Compound  Symmetry  Functional  Result
cubic TaVWMo  F-43m  r²SCAN  unscreened intraband plasma energy 7.38 eV; lowest plasmon energy ħω_pl 15.26 eV; absorptance averaged over the solar spectrum in the opaque limit 35 %; daylight transmittance of a 10 nm film 18 %; ⟨ε_2^inter⟩ (800–2500 nm) 29
orthorhombic Ir2ZnSi  Cmcm  r²SCAN  unscreened intraband plasma energy 5.47 eV; lowest principal unscreened plasma frequency 2.92 eV; lowest plasmon energy ħω_pl 22.71 eV; absorptance averaged over the solar spectrum in the opaque limit 43 %; daylight transmittance of a 10 nm film 29 %; hyperbolic spectral bandwidth Δ(ħω) 0.00 eV
Ta4NiRh  I422  r²SCAN  unscreened intraband plasma energy 3.13 eV; lowest principal unscreened plasma frequency 3.02 eV; lowest plasmon energy ħω_pl 19.88 eV; Q_LSP (−ε′/ε″) at 633 nm 0.07; absorptance averaged over the solar spectrum in the opaque limit 37 %; daylight transmittance of a 10 nm film 16 %
hexagonal Hf4GeC2Bi  P-6m2  r²SCAN  unscreened intraband plasma energy 5.43 eV; lowest principal unscreened plasma frequency 2.61 eV; lowest plasmon energy ħω_pl 7.84 eV; Q_LSP (−ε′/ε″) at 633 nm 0.16; absorptance averaged over the solar spectrum in the opaque limit 40 %; daylight transmittance of a 10 nm film 29 %
hexagonal Zr5SnSb3  P6_3/mcm  r²SCAN  unscreened intraband plasma energy 2.86 eV; lowest principal unscreened plasma frequency 2.62 eV; lowest plasmon energy ħω_pl 16.92 eV; Q_LSP (−ε′/ε″) at 633 nm 0.01; absorptance averaged over the solar spectrum in the opaque limit 44 %; daylight transmittance of a 10 nm film 28 %
orthorhombic CaPtZn2  Pnma  r²SCAN  unscreened intraband plasma energy 3.70 eV; lowest principal unscreened plasma frequency 3.00 eV; lowest plasmon energy ħω_pl 11.83 eV; Q_LSP (−ε′/ε″) at 633 nm 0.36; absorptance averaged over the solar spectrum in the opaque limit 40 %; daylight transmittance of a 10 nm film 33 %
orthorhombic Zr6AlC4  Cmcm  r²SCAN  unscreened intraband plasma energy 2.98 eV; lowest principal unscreened plasma frequency 1.94 eV; lowest plasmon energy ħω_pl 19.12 eV; absorptance averaged over the solar spectrum in the opaque limit 52 %; daylight transmittance of a 10 nm film 28 %; hyperbolic spectral bandwidth Δ(ħω) 0.00 eV
monoclinic SrInGe  C2/m  r²SCAN  unscreened intraband plasma energy 2.69 eV; lowest principal unscreened plasma frequency 1.91 eV; lowest plasmon energy ħω_pl 12.17 eV; absorptance averaged over the solar spectrum in the opaque limit 49 %; daylight transmittance of a 10 nm film 17 %; hyperbolic spectral bandwidth Δ(ħω) 0.01 eV